First-principles data

clean Rh(111) surface, surface Rh atom (bonded to 9 Rh, and to Cl and Al of the adsorbate; 0.1 Å above the adsorbate-free surface's top heavy atom) beside intact adsorbed AlMeCl2, 1.01 nm⁻² coverage by r2SCAN+rVV10 → shortest bond length Rh-Rh 2.66 Å, longest bond length Rh-Rh 2.78 Å, bond length Rh-Cl (to the adsorbate) 2.45 Å, bond length Rh-Al (to the adsorbate) 2.78 Å